compound & symmetry & case & theory & ionization potential [eV] \\
\hline
AgCuS & Cmcm & (010) surface, 6.7 Å film & GGA-PBEsol & 4.94 \\
Ge3SSeTe & #156 & (11-20) surface, 5.9-Å-thick slab & r²SCAN & 5.30 \\